Simulation summary

Within r²SCAN+rVV10, the (110) surface of YScRuAg in P4mm (7.0 Å film) is found to have a density of electronic states g(E) within roughly 0.2 eV on either side of the Fermi level of 0.710 states/eV per atom.
epsilon1-Cu$_3$Ge was studied in vdW-DF3-opt1, where its density of electronic states g(E) within roughly 0.2 eV on either side of the Fermi level equals 0.278 states/eV per atom.
Within PBEsol, the (10-10) surface of MnHfSb2 in P-3m1 (3.4 Å film) is found to have a density of electronic states g(E) within roughly 0.2 eV on either side of the Fermi level of 0.766 states/eV per atom, a spin polarisation near the Fermi level of -7.71 % and a maximum local spin moment of 3.533 μ_B.
orthorhombic RuCo$_2$Ni$_2$Al$_5$(010) in Amm2 (6.0 Å film) was studied in r2SCAN, where its density of electronic states g(E) within roughly 0.2 eV on either side of the Fermi level equals 0.555 states/eV per atom, its spin polarisation near the Fermi level equals -18.56 % and its maximum local spin moment equals 1.159 μ_B.